DFT results

## amorphous InGaZnO4 of low density (4.75 g/cm³), O atom (bonded to 1 In and 2 Ga; 2.97 Å from the defect) at an O vacancy holding one H (charge -1; as H on metal; the missing O was bonded to 3 In; nearest metals In at 2.0 Å, In at 2.2 Å, In at 2.3 Å, Ga at 3.2 Å and Zn at 3.6 Å)
r2SCAN results
remark: such values missed their lab check; a learned potential made the glass; it may ionize in a larger cell; metals trap two of the electrons, and in HSE06 such forms are almost never as stable as charge +1
¹⁷O quadrupolar coupling constant C_Q: 6.51 MHz
electric-field-gradient (EFG) asymmetry η: 0.25